Simulation summary

Calculations on ScAgSeTe (space group R-3m) (at 0.5 GPa) with DFT (PBEsol) (remark: doubtful) yield a mean electronic dielectric constant ε∞ of 13.90 and a static refractive index n(0) averaged over directions of 3.729.
With BLYP, we obtain for rhombohedral InCs₃Cl₆ (space group R3̄, rhombohedral) a mean electronic dielectric constant ε∞ of 2.487, a static refractive index n(0) averaged over directions of 1.577 and a ne − no of 0.006.
With DFT (PBEsol), we obtain for monoclinic SnBaS₂ (space group Pm, monoclinic) (remark: doubtful) a mean electronic dielectric constant ε∞ of 9.755, an average κL at room temperature of 2.283 W/(m·K), an orientation-averaged phonon thermal conductivity at room temperature for isotopically pure material of 2.315 W/(m·K) and a static refractive index n(0) averaged over directions of 3.123.
With r2SCAN meta-GGA, we obtain for orthorhombic InCaCl₃ (space group Cmcm, orthorhombic) (in the CaInBr₃ lattice) a mean electronic dielectric constant ε∞ of 3.067 and a static refractive index n(0) averaged over directions of 1.751.
Calculations on monoclinic Tl₂KRbS₂ (space group Pm, monoclinic) with r2SCAN+D3(BJ) yield a mean electronic dielectric constant ε∞ of 5.158 and a static refractive index n(0) averaged over directions of 2.271.
With DFT (PBEsol), we obtain for rhombohedral Zn₃CdS₃Se (space group R3m, rhombohedral) (remark: doubtful) a mean electronic dielectric constant ε∞ of 6.487 and a static refractive index n(0) averaged over directions of 2.547.
With r2SCAN+D3(BJ), we obtain for RhAl3S6 (space group R-3) a mean electronic dielectric constant ε∞ of 9.605 and a static refractive index n(0) averaged over directions of 3.099.
With DFT (PBEsol), we obtain for cubic TlIrNbLi (space group F4̄3m, cubic) (remark: doubtful) a mean electronic dielectric constant ε∞ of 25.97 and a static refractive index n(0) averaged over directions of 5.096.
Calculations on cubic IrMgNaH₆ (space group F4̄3m, cubic) with DFT-LDA yield a mean electronic dielectric constant ε∞ of 4.488, a static refractive index n(0) averaged over directions of 2.119 and a ne − no of 0.000.
Calculations on rhombohedral AcCsTe₂ (space group R3̄m, rhombohedral) with AK13 yield a mean electronic dielectric constant ε∞ of 4.391, a static refractive index n(0) averaged over directions of 2.096 and a ne − no of -0.191.
Calculations on double perovskite InNaCs₂Br₆ with r2SCAN+D3(BJ) yield a mean electronic dielectric constant ε∞ of 3.146, a static refractive index n(0) averaged over directions of 1.774 and a ne − no of 0.000.
Calculations on Li2AlGaS3Se (space group P1) with r2SCAN meta-GGA yield a mean electronic dielectric constant ε∞ of 4.458 and a static refractive index n(0) averaged over directions of 2.111.
Calculations on LaYCu2S4 (space group P-3m1) (-0.75% biaxial strain in the (11-20) plane) with DFT (PBEsol) yield a mean electronic dielectric constant ε∞ of 5.753 and a static refractive index n(0) averaged over directions of 2.398.
With DFT (PBEsol), we obtain for monoclinic AcLaLi₄K₂As₄ (space group C2/m, monoclinic) (biaxial ε∥ = +1%, (001) plane) (remark: doubtful) a mean electronic dielectric constant ε∞ of 9.359 and a static refractive index n(0) averaged over directions of 3.059.
With DFT (PBEsol), we obtain for Al3Ga2P3Se3 (space group Pmm2) (remark: doubtful) a mean electronic dielectric constant ε∞ of 8.105 and a static refractive index n(0) averaged over directions of 2.847.
Calculations on rhombohedral rubidium magnesium hydride (space group R3̄m, rhombohedral) with r2SCAN meta-GGA yield a mean electronic dielectric constant ε∞ of 3.098, a static refractive index n(0) averaged over directions of 1.760 and a ne − no of 0.023.